scalar-relativistic CCSD(T) gives the isolated neutral La–Pb diatomic system (state: lowest found, energy reference: free atoms) (remark: not checked against measurements; lacks spin-orbit coupling, which matters here; less sure, as one determinant describes the pair poorly) an interaction potential at an internuclear distance of 2 Å of 7.585 eV.
scalar-relativistic ωB97M-V predicts that the isolated neutral Lu–Ta diatomic system (state: lowest found, energy reference: free atoms) (remark: not checked against measurements) has an interaction potential at an internuclear distance of 0.4 Å of 9855.0 eV, an interaction potential at an internuclear distance of 0.45 Å of 6843.6 eV, an interaction potential at an internuclear distance of 0.5 Å of 4836.5 eV, an interaction potential at an internuclear distance of 0.6 Å of 2475.7 eV, an interaction potential at an internuclear distance of 0.7 Å of 1320.5 eV and an interaction potential at an internuclear distance of 0.8 Å of 744.5 eV.
scalar-relativistic r²SCAN gives the isolated neutral Ta–Hg diatomic system (state: lowest found, energy reference: free atoms) (remark: not checked against measurements) an interaction potential at an internuclear distance of 1 Å of 320.3 eV and an interaction potential at an internuclear distance of 1.1 Å of 201.4 eV.
scalar-relativistic MP2 gives an isolated pair of neutral Os and Ir atoms (lowest electronic state found, relative to the separate atoms) (remark: not checked against measurements; lacks spin-orbit coupling, which matters here; less sure, as one determinant describes the pair poorly; far from CCSD(T), as second order isn't enough) an interaction potential at an internuclear distance of 2 Å of -4.719 eV.
scalar-relativistic MP2 predicts that an isolated pair of neutral Lu and Re atoms (lowest electronic state found, relative to the separate atoms) (remark: not checked against measurements; lacks spin-orbit coupling, which matters here; far from CCSD(T), as second order isn't enough) has an interaction potential at an internuclear distance of 1.5 Å of 17.21 eV, an interaction potential at an internuclear distance of 1.6 Å of 8.948 eV and an interaction potential at an internuclear distance of 1.8 Å of 1.908 eV.
scalar-relativistic Hartree-Fock predicts that the isolated neutral La–Re diatomic system (state: lowest found, energy reference: free atoms) (remark: not checked against measurements; lacks spin-orbit coupling, which matters here) has an interaction potential at an internuclear distance of 1.8 Å of 8.433 eV, an interaction potential at an internuclear distance of 2 Å of 3.620 eV and an interaction potential at an internuclear distance of 2.2 Å of 1.765 eV.